First-principles data

r2SCAN gives Mn13Pd7Zn in C2 a volume per atom of 15 A^3/atom. PBEsol gives CoZn in Pnma a volume per atom of 12 A^3/atom. r2SCAN+rVV10 predicts that La3MoS6 in P21/c has a volume per atom of 23 A^3/atom. r2SCAN+rVV10 gives TaCo3CuAs4 in R3m a volume per atom of 15 A^3/atom. r2SCAN gives YScO2(O2) in P-1 (no spin) a volume per atom of 12 A^3/atom. r2SCAN+U gives Lu5Cu3O12 in I2_13 a volume per atom of 13 A^3/atom. r2SCAN+U predicts that CuMnInO4 in P2/m has a volume per atom of 12 A^3/atom. r2SCAN+rVV10 gives GaMoSbSe5 in P1 a volume per atom of 25 A^3/atom. r2SCAN+rVV10 gives BiScTe3 in R-3m a volume per atom of 33 A^3/atom. r2SCAN+rVV10 predicts that AlZr2Se6 in P3m1 has a volume per atom of 25 A^3/atom. r2SCAN predicts that Th3Se2S in Immm has a volume per atom of 25 A^3/atom. r2SCAN predicts that TiV2Ge in P4_2/mmc has a volume per atom of 15 A^3/atom.